Computed values

With SevenNet-0 (machine-learned potential), we obtain for NbHfSr2O6 (space group P4/mmm, no. 123) (at p = 6 GPa) an atomic volume of 13.5 A^3/atom.
With SevenNet-0 (machine-learned potential), we obtain for HgZn5S6 (space group P3m1, no. 156) an atomic volume of 21.3 A^3/atom.